Calculated properties

formula & system & method & remark & result \\
\hline
C$_2$H$_4$ on β-Si$_3$N$_4$(0001) (6.0 F/nm², 6.0 NH/nm²) & coverage 0.67 per nm², intact & RPBE-D3//r2SCAN+rVV10 & not checked against measurements & binding energy to the surface (negative if bound) -0.28 eV \\
Si(OEt)4 adsorbed on Si(100)-(2×1), with one OH and one H on each dimer, and every OH on the same side of the row & coverage 0.85 per nm², intact & RPBE-D3//r2SCAN+rVV10 & not checked against measurements & binding energy to the surface (negative if bound) -0.87 eV \\
GaEt3 adsorbed on amorphous SiO2 with 4.1 Si-CH3 per nm² & coverage 0.69 per nm², intact & rev-vdW-DF2//r2SCAN+rVV10 & not checked against measurements; one small patch, and a learned potential made the glass & binding energy to the surface (negative if bound) -0.64 eV \\
CH$_2$CCCCH$_2$ on the Ru/Si-terminated CsCl-type RuSi(110) surface & - & r2SCAN+rVV10//rev-vdW-DF2 & the same calculation in rev-vdW-DF2 missed its lab check & ΔE$_{ads}$ (negative for stable adsorption) -2.78 eV; ΔE$_{form}$ (ref. CH$_4$(g) and H$_2$(g)) 7.35 eV \\
Cl adatom on the Mo(110) surface with an initial Si areal density of 14.3 nm⁻² & 1.12 nm² cell & RPBE//rev-vdW-DF2 & the same calculation in rev-vdW-DF2 missed its lab check on clean surfaces & ΔE$_{ads}$ (negative for stable adsorption) -2.82 eV; change in adsorbate binding energy from the clean surface (positive = weakened, negative = strengthened) 1.01 eV \\
HNMe2 adsorbed on aminated monoclinic HfO2(001), with 3.8 bridging NH2 and 3.8 bridging OH per nm² & coverage 0.95 per nm², intact & RPBE-D3//r2SCAN+rVV10 & not checked against measurements; the surface is metastable, as it has a lower form & binding energy to the surface (negative if bound) -0.70 eV \\
CHF$_3$ on amorphous Al$_2$O$_3$ with fluorine at 7.2 per nm² & coverage 0.90 per nm², intact & ωB97M-V//r2SCAN+rVV10 & not checked against measurements; one small patch, and a learned potential made the glass; the surface is metastable, as it has a lower form & binding energy to the surface (negative if bound) -0.73 eV \\
H2S adsorbed on bare Ru(0001) & coverage 0.99 per nm², intact & rev-vdW-DF2 & the same calculation in r2SCAN+rVV10 missed its lab check; at best metastable, as a reacted form is lower in r2SCAN+rVV10 & binding energy to the surface (negative if bound) -1.17 eV \\
C$_2$H$_4$(ads) on Pt(111) & - & rev-vdW-DF2 & this method missed its lab check & ΔE$_{ads}$ (negative for stable adsorption) -1.49 eV; ΔE$_{form}$ (ref. CH$_4$(g) and H$_2$(g)) 0.86 eV \\
HF(ads) on clean Rh(111) & coverage 1.01 per nm², intact & vdW-DF2 & the same calculation in r2SCAN+rVV10 missed its lab check & binding energy to the surface (negative if bound) -0.17 eV \\
HiPr-amd adsorbed on Ni/Si-terminated NiSi(111) & HiPr-amd: N,N'-diisopropylacetamidine & r2SCAN+rVV10//rev-vdW-DF2 & the same calculation in rev-vdW-DF2 missed its lab check & ΔE$_{ads}$ (negative for stable adsorption) -2.68 eV; E$_f$ [CH$_4$(g)/NH$_3$(g)/H$_2$(g) reference] 4.93 eV \\
SiH2Cl2 adsorbed on diamond(100)-(2×1), with one H on each dimer atom & coverage 0.99 per nm², intact & rev-vdW-DF2//r2SCAN+rVV10 & not checked against measurements & binding energy to the surface (negative if bound) -0.27 eV \\